At the r2SCAN + SOC level, electrons in Si3As4 [P-43m] (remark: The undoped crystal's own electrons and holes change the coefficient by 10 μV/K or more up to 10¹⁸ per cm³ at 600 K and up to 10¹⁹ at 900 K, and the second set's often at heavier doping and lower temperature too. Those values hang on the gap, and on giving electrons and holes the same relaxation time. r2SCAN usually makes a gap too narrow. HSE06 gives these bands a gap of 0.92 eV) shows a thermopower S with 1e+18 carriers/cm³ at 900 K of -68 μV K⁻¹, a thermopower S with 1e+19 carriers/cm³ at 900 K of -328 μV K⁻¹, a thermopower S with 1e+20 carriers/cm³ at 900 K of -223 μV K⁻¹ and a thermopower S with 1e+21 carriers/cm³ at 900 K of -87 μV K⁻¹.
According to HSE06 + SOC, valence-band holes in 2H-LiNbS2 [P6_3/mmc] has a thermopower S with 1e+18 carriers/cm³ at 900 K of 549 μV K⁻¹, a thermopower S with 1e+19 carriers/cm³ at 900 K of 367 μV K⁻¹, a thermopower S with 1e+20 carriers/cm³ at 900 K of 187 μV K⁻¹ and a thermopower S with 1e+21 carriers/cm³ at 900 K of 92 μV K⁻¹.
At the HSE06 + SOC level, electron carriers in monoclinic Rb3AlO3 [C2/m] shows a thermopower S with 1e+18 carriers/cm³ at 900 K of -517 μV K⁻¹, a thermopower S with 1e+19 carriers/cm³ at 900 K of -321 μV K⁻¹ and a thermopower S with 1e+20 carriers/cm³ at 900 K of -142 μV K⁻¹.
At the HSE06 + SOC level, electron carriers in rhombohedral caesium lead fluoride [R3c] shows a thermopower S with 1e+18 carriers/cm³ at 900 K of -586 μV K⁻¹, a thermopower S with 1e+19 carriers/cm³ at 900 K of -389 μV K⁻¹, a thermopower S with 1e+20 carriers/cm³ at 900 K of -196 μV K⁻¹ and a thermopower S with 1e+21 carriers/cm³ at 900 K of -59 μV K⁻¹.
According to r2SCAN + SOC, holes in ZnMoO4 [C2/c] has a thermopower S with 1e+18 carriers/cm³ at 900 K of 833 μV K⁻¹, a thermopower S with 1e+19 carriers/cm³ at 900 K of 634 μV K⁻¹, a thermopower S with 1e+20 carriers/cm³ at 900 K of 437 μV K⁻¹ and a thermopower S with 1e+21 carriers/cm³ at 900 K of 245 μV K⁻¹.
According to r2SCAN + SOC, valence-band holes in beta-calcium orthosilicate [P2_1/c] (remark: The holes are so heavy that they may hop rather than move in bands, which the calculation assumes) has a thermopower S with 1e+18 carriers/cm³ at 900 K of 847 μV K⁻¹, a thermopower S with 1e+19 carriers/cm³ at 900 K of 649 μV K⁻¹, a thermopower S with 1e+20 carriers/cm³ at 900 K of 450 μV K⁻¹ and a thermopower S with 1e+21 carriers/cm³ at 900 K of 251 μV K⁻¹.
According to HSE06 + SOC, electron carriers in orthorhombic barium gallate [Cmc2_1] has a thermopower S with 1e+18 carriers/cm³ at 900 K of -511 μV K⁻¹, a thermopower S with 1e+19 carriers/cm³ at 900 K of -315 μV K⁻¹ and a thermopower S with 1e+20 carriers/cm³ at 900 K of -138 μV K⁻¹.
At the r2SCAN + SOC level, electron carriers in orthorhombic Sm(OH)2Cl [Pnma] shows a thermopower S with 1e+18 carriers/cm³ at 900 K of -647 μV K⁻¹, a thermopower S with 1e+19 carriers/cm³ at 900 K of -449 μV K⁻¹, a thermopower S with 1e+20 carriers/cm³ at 900 K of -256 μV K⁻¹ and a thermopower S with 1e+21 carriers/cm³ at 900 K of -98 μV K⁻¹.
According to HSE06 + SOC, electron carriers in monoclinic ditin trisulfide [P2_1/m] has a thermopower S with 1e+18 carriers/cm³ at 900 K of -572 μV K⁻¹, a thermopower S with 1e+19 carriers/cm³ at 900 K of -475 μV K⁻¹, a thermopower S with 1e+20 carriers/cm³ at 900 K of -284 μV K⁻¹ and a thermopower S with 1e+21 carriers/cm³ at 900 K of -123 μV K⁻¹.
At the HSE06 + SOC level, electron carriers in orthorhombic ordered Hg0.5Cd0.5S [Pna2_1] shows a thermopower S with 1e+18 carriers/cm³ at 900 K of -378 μV K⁻¹, a thermopower S with 1e+19 carriers/cm³ at 900 K of -193 μV K⁻¹ and a thermopower S with 1e+20 carriers/cm³ at 900 K of -68 μV K⁻¹.
At the r2SCAN + SOC level, electron carriers in triclinic SrAg2GeSeS3 [P1] (remark: The undoped crystal's own electrons and holes change the coefficient by 10 μV/K or more up to 10¹⁸ per cm³ at 900 K, and the second set's often at heavier doping and lower temperature too. Those values hang on the gap, and on giving electrons and holes the same relaxation time. r2SCAN usually makes a gap too narrow. HSE06 gives these bands a gap of 1.25 eV) shows a thermopower S with 1e+18 carriers/cm³ at 900 K of -434 μV K⁻¹, a thermopower S with 1e+19 carriers/cm³ at 900 K of -346 μV K⁻¹, a thermopower S with 1e+20 carriers/cm³ at 900 K of -183 μV K⁻¹ and a thermopower S with 1e+21 carriers/cm³ at 900 K of -85 μV K⁻¹.
According to r2SCAN + SOC, electron carriers in trigonal Li3TbBi2 [P-3m1] (remark: The undoped crystal's own electrons and holes change the coefficient by 10 μV/K or more up to 10²¹ per cm³ at 300 K, up to 10²¹ at 600 K and up to 10²¹ at 900 K, and the second set's often at heavier doping and lower temperature too. Those values hang on the overlap, and on giving electrons and holes the same relaxation time. r2SCAN can close a real gap. In the DFT code and without spin-orbit coupling, HSE06 gives these bands a gap of 0.02 eV) has a thermopower S with 1e+18 carriers/cm³ at 900 K of -25 μV K⁻¹, a thermopower S with 1e+19 carriers/cm³ at 900 K of -27 μV K⁻¹, a thermopower S with 1e+20 carriers/cm³ at 900 K of -40 μV K⁻¹ and a thermopower S with 1e+21 carriers/cm³ at 900 K of -84 μV K⁻¹.
According to HSE06 + SOC, valence-band holes in tetragonal NaAlGe [P4/nmm] has a thermopower S with 1e+18 carriers/cm³ at 900 K of 53 μV K⁻¹, a thermopower S with 1e+19 carriers/cm³ at 900 K of 54 μV K⁻¹, a thermopower S with 1e+20 carriers/cm³ at 900 K of 63 μV K⁻¹ and a thermopower S with 1e+21 carriers/cm³ at 900 K of 72 μV K⁻¹.
According to HSE06 + SOC, electron carriers in tetragonal Mg2ZnN2 [I4/mmm] has a thermopower S with 1e+18 carriers/cm³ at 900 K of -650 μV K⁻¹, a thermopower S with 1e+19 carriers/cm³ at 900 K of -460 μV K⁻¹, a thermopower S with 1e+20 carriers/cm³ at 900 K of -266 μV K⁻¹ and a thermopower S with 1e+21 carriers/cm³ at 900 K of -106 μV K⁻¹.
At the HSE06 + SOC level, valence-band holes in spinel zinc indate shows a thermopower S with 1e+18 carriers/cm³ at 900 K of 917 μV K⁻¹, a thermopower S with 1e+19 carriers/cm³ at 900 K of 719 μV K⁻¹, a thermopower S with 1e+20 carriers/cm³ at 900 K of 521 μV K⁻¹ and a thermopower S with 1e+21 carriers/cm³ at 900 K of 322 μV K⁻¹.
At the HSE06 + SOC level, electron carriers in rhombohedral caesium hexafluoroantimonate [R-3] shows a thermopower S with 1e+18 carriers/cm³ at 900 K of -609 μV K⁻¹, a thermopower S with 1e+19 carriers/cm³ at 900 K of -412 μV K⁻¹, a thermopower S with 1e+20 carriers/cm³ at 900 K of -221 μV K⁻¹ and a thermopower S with 1e+21 carriers/cm³ at 900 K of -69 μV K⁻¹.